Calculated properties

DFT-r2SCAN predicts that ZrRu2O6 [P21/c] has a site magnetic moment (max.) of 0.95 μ_B, a μ_0M_s of 0.00 T, an absolute value of the spin polarization at EF of 0.00 % and a min(E_non-FM) − EFM of -98 meV per magnetic atom.
DFT-r2SCAN predicts that trigonal FeBe3 [No. 156] has an atomic volume of 8.5 Å3/atom.
DFT-r2SCAN predicts that triclinic NbMoSn2 [No. 2] has a ρ_calc of 8.44 g/cm^3, an energy relative to the most stable decomposition products of 65 meV/atom, a cohesive energy per atom of 4.67 eV/atom and a total DOS at the Fermi energy of 0.54 per eV per atom.
DFT-PBEsol predicts that monoclinic ordered PrMn2Ge0.25Si0.75C [No. 6] has a shear modulus G of 83 GPa and an elastic modulus (E) of 206 GPa.
DFT-r2SCAN gives rocksalt ThC [No. 225] a shear modulus G of 78 GPa and an elastic modulus (E) of 196 GPa.
DFT-r2SCAN predicts that tetragonal ordered MnNiSb0.5As0.5 [No. 122] has a ρ_calc of 7.39 g/cm^3, a cohesive energy per atom of 3.91 eV/atom and a total DOS at the Fermi energy of 0.31 per eV per atom.
DFT-r2SCAN gives Fe4GeP3 [Pm] a site magnetic moment (max.) of 1.46 μ_B, a μ_0M_s of 0.00 T, an absolute value of the spin polarization at EF of 0.00 % and a min(E_non-FM) − EFM of -67 meV per magnetic atom.
DFT-r2SCAN gives Li4O [P-3m1] an atomic volume of 13.7 Å3/atom.
DFT-r2SCAN gives monoclinic Si6B7P7H36 [No. 5] a net magnetization of 0.00 Bohr magnetons per atom.
HSE06+D3 predicts that orthorhombic BCNF4 [No. 62] has a formation enthalpy of -1.76 eV/atom.
r2SCAN+rVV10 predicts that triclinic Cu2Ge2Te3 [No. 1] has a formation enthalpy of -0.07 eV/atom.
DFT-r2SCAN predicts that KSbO3-type La3Ir3O11 has a bulk modulus B of 161 GPa.
r2SCAN+U+rVV10 gives GeW2O7 [C2] a formation enthalpy of -1.96 eV/atom.
DFT-r2SCAN predicts that Ti4RuGe [Cmc21] has a formation enthalpy of -0.46 eV/atom.
DFT-r2SCAN predicts that FeCo2Rh3 [Cmmm] has a bulk modulus B of 214 GPa.
BEEF-vdW gives Ta5C3 [Cm] (compare: mixture) a formation energy calculated with the BEEF-vdW functional of -0.605 eV/atom, a standard deviation σ_BEEF of the formation energy E_f of 0.154 eV/atom, an ensemble error estimate for the energy with respect to the mixture of competing phases of 4 meV/atom and a proportion of ensemble members predicting it to be more stable than the competing-phase mixture of 85 %.
r2SCAN+rVV10 predicts that hexagonal Eu(SH)Br [No. 186] has a bulk modulus B of 15 GPa.
DFT-r2SCAN predicts that the (001) surface of V3CoNi2Si3 [Pnma] has a vacuum work function of 4.10 eV.
DFT-r2SCAN predicts that rhombohedral Mg2ZrAu [No. 148] has a net magnetization of 0.23 Bohr magnetons per atom.
DFT-r2SCAN predicts that monoclinic YAuF6 [No. 15] has a formation enthalpy of -2.79 eV/atom.
DFT-r2SCAN predicts that SrCu6O8 [Fm-3m] has an atomic volume of 13.3 Å3/atom.
r2SCAN+U gives tetragonal MgNi2O4 [No. 141] a shear modulus G of 64 GPa and an elastic modulus (E) of 171 GPa.
DFT-r2SCAN gives K3CrMn2P3 [Cmme] a ρ_calc of 3.01 g/cm^3, an energy relative to the most stable decomposition products of 19 meV/atom and a cohesive energy per atom of 3.12 eV/atom.
DFT-r2SCAN predicts that orthorhombic ScOsO4 [No. 18] has a ρ_calc of 7.35 g/cm^3, an energy relative to the most stable decomposition products of 24 meV/atom and a cohesive energy per atom of 6.16 eV/atom.
r2SCAN+rVV10 predicts that Ni2ZrS4 [P3m1] has a net magnetization of 0.00 Bohr magnetons per atom.
DFT-r2SCAN predicts that orthorhombic Mn2Co3Al [No. 65] has a bulk modulus B of 143 GPa.
DFT-r2SCAN gives triclinic Ga5TiO4 [No. 2] an atomic volume of 15.2 Å3/atom.
DFT-r2SCAN gives tetragonal Mn5Al2Si3 [No. 123] an atomic volume of 12.5 Å3/atom.
DFT-r2SCAN gives orthorhombic LaCo2Cu2Ag [No. 65] a net magnetization of 0.00 Bohr magnetons per atom.
DFT-r2SCAN gives orthorhombic VOsSi [No. 62] a ρ_calc of 10.75 g/cm^3, an energy relative to the most stable decomposition products of 35 meV/atom, a cohesive energy per atom of 6.29 eV/atom and a total DOS at the Fermi energy of 0.32 per eV per atom.
DFT-PBEsol predicts that orthorhombic Ti4Mn4Al [No. 51] has a formation enthalpy of -0.26 eV/atom.
DFT-r2SCAN gives MgNiAl5 [Pmmn] a formation enthalpy of -0.17 eV/atom.